{"formula": "amorphous SiO2 with a surface OH density of 4.1 nm⁻²", "case": "C atom (in C8H11O2Si; bonded to H and 2 C; one of 5 alike) of the adsorbed product of the step O-H* + SiPh(OMe)3 → O-SiPh(OMe)2* + MeOH, 0.69 nm⁻² coverage", "xc": "r2SCAN on r2SCAN+rVV10 geometries", "remark": "one small patch, and a learned potential made the glass; the surface is metastable, as it has a lower form; the product may have lower forms", "ground-state q_Bader(C) [e]": -0.02, "Bader charge of C with the core hole (hole charge included) [e]": -1.23, "Bader electron gain ΔN of the adsorbate in response to core ionization (overestimates the transferred charge)": 0.06, "initial-state C 1s CLS range over like atoms (max − min) [eV]": 0.30}
{"formula": "SiBr4(ads) → SiBr3(ads) + Br(ads) on Si-terminated Mo3Si(110)", "xc": "RPBE//rev-vdW-DF2", "remark": "DFT didn't follow the whole path", "apparent activation barrier, referenced to the gas-phase reactant [eV]": 0.62}
{"formula": "gas-phase reaction MnBr(CO)5 → Mn(CO)5 + Br", "xc": "a collision-limit estimate on PBE0-D3(BJ)", "remark": "not checked against measurements", "log10 of the upper limit to the high-pressure-limit rate constant (s⁻¹) at 200 °C": -11.1, "log10 of the upper limit to the high-pressure-limit rate constant (s⁻¹) at 300 °C": -6.2, "log10 of the upper limit to the high-pressure-limit rate constant (s⁻¹) at 400 °C": -2.8}
{"formula": "CH3O(ads) on Mo(111)", "case": "simulation cell of 1.2 nm² in the surface plane", "xc": "optB88-vdW//rev-vdW-DF2", "remark": "the surface itself rearranges; a forced packing, past saturation", "mean formation energy per adsorbate at 14.1 per nm², referenced to CH4(g), H2O(g) and H2(g) [eV]": 0.69}
{"formula": "low-density amorphous InGaZnO4 (5.53 g/cm³)", "case": "O atom (bonded to 3 In and 1 Ga; 3.31 Å from the defect) at an O vacancy holding one H (charge -1; as H on metal; the missing O was bonded to 3 In and 1 Ga; nearest metals Ga at 1.9 Å, In at 2.6 Å, In at 2.7 Å, In at 3.1 Å and Ga at 3.2 Å)", "xc": "r2SCAN meta-GGA", "remark": "such values missed their lab check; a learned potential made the glass; metals trap two of the electrons, and in HSE06 such forms are almost never as stable as charge +1; includes a lasting rearrangement of the glass", "¹⁷O quadrupole coupling C_Q (eQV_zz/h) [MHz]": -2.11, "EFG asymmetry parameter η": 0.68}
{"formula": "bilayer of α-In2Se3-type In2S3 (fourfold side down) on α-In2Se3-type In2S3 (fourfold side up) sliding from AcBbA BcCaB to AcBbA CaAbC stacking", "case": "site letters run upward through the stack, cations lowercase and anions uppercase", "xc": "optB86b-vdW", "remark": "not checked against measurements", "C11 component of the monolayer's 2D stiffness tensor [N/m]": 78.9, "C12 component of the monolayer's 2D stiffness tensor [N/m]": 28.6}
{"formula": "bare (110) face of tungsten", "case": "reaction HfCp(NMe2)3 → C11H22HfN3* + H* (by C-H scission; HfCp(NMe2)3 = (cyclopentadienyl)tris(dimethylamido)hafnium) at a full inhibitor layer of benzaldehyde (bound by benzaldehyde → C7H5O* + ½ H2; 2.0 per nm²), less one molecule per cell,, lateral cell area: 1.48 nm²", "xc": "r2SCAN+rVV10", "remark": "not checked against measurements", "reaction energy from the separated reactants to the adsorbed products [eV]": -2.95}
{"formula": "tetragonal Al-Ca compound Al4Ca", "sg": "I4/mmm, No. 139", "case": "V_Al", "xc": "r2SCAN meta-GGA", "remark": "not checked against measurements", "in-plane migration volume ΔVm (basal plane) [Å³]": -4.1, "ν* (Vineyard), ⊥ c [THz]": 4.1, "unstable-mode frequency (magnitude) at the saddle point for a jump in the ab plane [THz]": 2.1}